Simulation summary

| Formula | Space group | Case | Functional | Mean density of states in a window of roughly ±0.4 eV centred on E_F [states/eV per atom] |
|---|---|---|---|---|
| Au1 Ca2 Mg1 | P4/mmm | V_{Mg}^{0} defect, 32 atoms per supercell | HSE | 0.587 |
| Hf4 Ir1 Pd1 | P4/mcc | Pt_{Pd} defect, sublattice concentration 1/4 | LDA | 1.116 |
| B3 Nb1 | C2/c | - | GGA-PBEsol | 0.243 |
| Fe1 In2 Ti6 | P-62m | W_{Ti} defect (13-fold site), sublattice concentration 1/18 | WC | 1.177 |